First-principles data

| compound | space group | method | remark | ΔE_mix vs. Pmn21 NbTiS₄ and Pmn21 NbMoS₄ [meV atom⁻¹] |
|---|---|---|---|---|
| Nb₂TiMoS₈ | Pm | LDA | doubtful: it includes the strain energy of another functional's geometry | 11.44 |